Calculated properties

We ran r²SCAN+rVV10 on Cd2Nb2O7 (space group Fd-3m) and found that its E_form is -2.39 eV per atom.
When monoclinic Al48SnGe11O96 (space group C2/m, monoclinic) is calculated with r2SCAN, the E_form is -2.95 eV per atom.
We ran r²SCAN+rVV10 on orthorhombic NbNi (space group Pmma, orthorhombic) and found that its E_form is -0.13 eV per atom. Experimentally, NbNi (phase not stated) has a formation enthalpy of -45.2 kJ/mol.
We ran r2SCAN on Mg6Ir (space group Cmcm) and found that its E_form is -0.19 eV per atom.